{"formula": "Sr3OSe2", "sg": "P-3m1, No. 164", "xc": "SevenNet-0 (machine-learned potential)", "E_f [eV atom⁻¹]": -2.2}
{"formula": "C16 FeZr2", "xc": "r2SCAN", "E_f [eV atom⁻¹]": 0.0}
{"formula": "AuSb", "sg": "P21/m, No. 11", "xc": "PET-OMat-S (machine-learned potential)", "E_f [eV atom⁻¹]": 0.0}
{"formula": "MgAg2Zn", "sg": "P4/mmm, No. 123", "xc": "r2SCAN", "E_f [eV atom⁻¹]": -0.1}
{"formula": "Y2MnNi3Ge4", "sg": "C222, No. 21", "xc": "PET-OMat-S (machine-learned potential)", "E_f [eV atom⁻¹]": -0.6}
{"formula": "GdAgO", "sg": "P4/nmm, No. 129", "xc": "PBEsol", "E_f [eV atom⁻¹]": -2.0}
{"formula": "InAl2PAs2", "sg": "Immm, No. 71", "xc": "PET-OMat-S (machine-learned potential)", "E_f [eV atom⁻¹]": -0.1}
{"formula": "VGaF3", "sg": "Pm-3m, No. 221", "xc": "HSE06", "E_f [eV atom⁻¹]": -2.5}
{"formula": "MgLaZn2Ge2", "sg": "P-3m1", "xc": "HSE06", "remark": "doubtful: it includes the strain energy of another functional's geometry", "E_f [eV atom⁻¹]": -0.5}
{"formula": "Cr3Ru", "sg": "Immm, No. 71", "xc": "PBEsol", "E_f [eV atom⁻¹]": 0.1}
{"formula": "ZnAl2SnN4", "sg": "I-42m, No. 121", "xc": "PET-MAD-S 1.6 (machine-learned potential)", "E_f [eV atom⁻¹]": -0.9}
{"formula": "Al3N2P", "sg": "P3m1, No. 156", "xc": "HSE06", "E_f [eV atom⁻¹]": -0.9}
{"formula": "YNbO4", "sg": "C2/m", "xc": "MACE-MPA-0 (machine-learned potential)", "E_f [eV atom⁻¹]": -3.2}
{"formula": "HfTi2Te6", "sg": "P-31m, No. 162", "xc": "rev-vdW-DF2", "E_f [eV atom⁻¹]": -0.9}
{"formula": "W2Mo2Si5Ge3", "sg": "I4mm, No. 107", "xc": "r2SCAN", "E_f [eV atom⁻¹]": -0.2}
{"formula": "SrAgRhH6", "sg": "F-43m, No. 216", "xc": "optB88-vdW", "E_f [eV atom⁻¹]": -0.3}
{"formula": "MoW5Co2", "sg": "P-4m2, No. 115", "xc": "r2SCAN", "E_f [eV atom⁻¹]": 0.2}
{"formula": "HfRu3B", "sg": "Pm-3m", "xc": "HSE06", "E_f [eV atom⁻¹]": -0.7}
{"formula": "HfMoNi6", "sg": "P-6m2, No. 187", "xc": "AM05", "E_f [eV atom⁻¹]": -0.3}
{"formula": "MgSiPBi", "sg": "I212121, No. 24", "xc": "BEEF-vdW", "E_f [eV atom⁻¹]": -0.1}
{"formula": "AlB2-type BaGa2", "sg": "P6/mmm, No. 191", "xc": "PET-OMat-S (machine-learned potential)", "E_f [eV atom⁻¹]": -0.5}
{"formula": "WMo3S4Se2Te2", "sg": "P3m1, No. 156", "xc": "HSE06+D3(BJ)", "E_f [eV atom⁻¹]": -0.7}
{"formula": "Sr2CuSn3", "sg": "Cm, No. 8", "xc": "vdW-DF-cx", "remark": "doubtful: it includes the strain energy of another functional's geometry", "E_f [eV atom⁻¹]": -0.5}
{"formula": "Cs4GaI5", "sg": "I4, No. 79", "xc": "PBEsol", "E_f [eV atom⁻¹]": -1.4}
{"formula": "Sc2NbSiO7", "sg": "Cm, No. 8", "xc": "vdW-DF-cx", "remark": "doubtful: it includes the strain energy of another functional's geometry", "E_f [eV atom⁻¹]": -3.1}
{"formula": "Ba2LaBiO6", "sg": "R-3, No. 148", "xc": "WC", "E_f [eV atom⁻¹]": -2.5}
{"formula": "half-Heusler TaCoSn", "sg": "F-43m", "xc": "r2SCAN", "E_f [eV atom⁻¹]": -0.3}
{"formula": "Rb2HgGeSe4", "sg": "I-42m", "xc": "PBEsol+D3(BJ)", "E_f [eV atom⁻¹]": -0.7}
{"formula": "AgCu4Sn", "sg": "F-43m, No. 216", "xc": "r2SCAN", "E_f [eV atom⁻¹]": 0.1}
{"formula": "Mg2IrAl3", "sg": "P63/mmc", "xc": "r2SCAN+rVV10", "E_f [eV atom⁻¹]": -0.5}
{"formula": "BaAuH3", "sg": "R3m, No. 160", "xc": "RPA@r2SCAN", "E_f [eV atom⁻¹]": -0.3}
{"formula": "Ta2VRh", "sg": "P4/mmm, No. 123", "xc": "r2SCAN", "E_f [eV atom⁻¹]": -0.3}